Task: estimate the DFT (PBEsol) result for intermetallic SrEu₄Ag₅ (No. 123) (with the lattice vectors of SrCa₄Ag₅).
Answer: θD^el 178.7 K

Task: estimate the PET-MAD-S 1.6 (machine-learned potential) result for intermetallic BaAg₂ (No. 65).
Answer: θD^el 168.9 K